Calculated properties

- Mg3Pd2Ag2 (C2/m): DFT-r2SCAN mean interband ε″ (800–2500 nm) 33
- Li₄Ba₃Sb₄ (Immm, #71): r2SCAN+rVV10 Re εr at 633 nm wavelength 12, ε2 at 633 nm 2.9